DFT results

Within HSE06@PBE, a nanosheet of In$_{2}$SeS (bilayer, parallel stacking, Se above a hollow site) (remark: doubtful) is found to have an ionization energy of 6.5 eV.
Within DFT (LDA), hexagonal WTeSe (No. 186) is found to have a heat of formation of -0.3 eV atom⁻¹.
cubic Tl$_{2}$TeCl$_{6}$ (No. 225) was studied in DFT (LDA), where its calculated E$_{g}$ equals 2.1 eV.
A sheet of InGaS2 (two layers, parallel, S over a hollow) was studied in PBE+D3(BJ), where its bilayer binding energy equals 0.286 J/m^2.